formula; case; theory; remark; result
a-HfO2 with 6.7 F/nm²; methoxo(methyl)bis(methylcyclopentadienyl)hafnium adsorbed, 1.19 nm² cell; ωB97M-V//r²SCAN+rVV10; "not checked against measurements; one patch of a glass that a learned potential made; the slab has a lower form"; E_ads of the molecule (negative = bound) -2.18 eV
methylated amorphous SiO2 (a model of SiOCH), with 2.8 Si-CH3 and 1.4 OH per nm²; "N2H4 adsorbed on a full inhibitor layer of acetic acid (bound by AcOH + OH* → C2H3O2* + H2O; 0.7 per nm²), 1.45 nm² cell"; transition-state theory on optB88-vdW//r²SCAN+rVV10; "r2SCAN+rVV10 missed its lab check on layers' densities and losses; one patch of a glass that a learned potential made; the slab may have a lower form"; "log10 of the molecular desorption rate constant in s⁻¹ at 150 °C 11.7; log10 of the molecular desorption rate constant in s⁻¹ at 250 °C 12.8"
bare Ru(0001); "reaction Ru(EtCp)2 → C14H17Ru* + H* (by C-H scission; Ru(EtCp)2 = bis(ethylcyclopentadienyl)ruthenium) at a full inhibitor layer of 1-octanethiol (bound by OctSH → C8H17S* + ½ H2; 5.7 per nm²), less one molecule per cell,, 1.57 nm² cell"; r²SCAN+rVV10; "not checked against measurements; an unconfirmed saddle; the reference layer relaxed to a lower form"; "TS energy relative to separated reactants 1.17 eV; ΔE‡ (from the adsorbed state) 1.72 eV; change in transition-state energy on inhibition, inhibited minus uninhibited, most favourable site on each surface 3.46 eV"
pristine (100) surface of TiN; "MoO2Cl2 adsorbed on a full inhibitor layer of benzaldehyde (bound by benzaldehyde → benzaldehyde*; 2.2 per nm²), less one molecule per cell,, 1.78 nm² cell"; optB88-vdW//r²SCAN+rVV10; not checked against measurements; E_ads of the molecule (negative = bound) -4.30 eV
clean copper (111) surface; "reaction Ru(EtCp)2 → C14H17Ru* + H* (by C-H scission; Ru(EtCp)2 = bis(ethylcyclopentadienyl)ruthenium) at a full inhibitor layer of butanoic acid (bound by nPrCOOH → C4H7O2* + ½ H2; 6.1 per nm²), less one molecule per cell,, 1.48 nm² cell, gas at 10 Pa"; transition-state theory on optB88-vdW//r²SCAN+rVV10; "not checked against measurements; an unconfirmed saddle; assumes that the H is carried off; the inhibitors move aside, over an unknown barrier; with estimated vibrations"; "log10 of the site-normalized net reaction rate in s⁻¹ at 150 °C, with competing channels neglected -18.4; log10 of the site-normalized net reaction rate in s⁻¹ at 250 °C, with competing channels neglected -15.0; log10 of the site-normalized net reaction rate in s⁻¹ at 350 °C, with competing channels neglected -12.6"
clean tungsten (110) surface; "reaction C8H20NSi* → CH2* + C7H18NSi* at a full inhibitor layer of butyl(dimethylamino)dimethylsilane (bound by SiMe2(nBu)(NMe2) → SiC8H20N* + ½ H2; 2.0 per nm²), 1.48 nm² cell"; transition-state theory on rev-vdW-DF2//r²SCAN+rVV10; "r2SCAN+rVV10 missed its lab check on layers' densities and losses; faster ways of decomposing weren't searched; the product can fall back, so it assumes a further step that takes 1 s; the products may lie far above their lowest places; with estimated vibrations"; "log10 of the site-normalized net reaction rate in s⁻¹ at 150 °C, with competing channels neglected 9.7; log10 of the site-normalized net reaction rate in s⁻¹ at 250 °C, with competing channels neglected 7.7; log10 of the site-normalized net reaction rate in s⁻¹ at 350 °C, with competing channels neglected 6.3; log10 of the site-normalized net reaction rate in s⁻¹ at 450 °C, with competing channels neglected 5.4"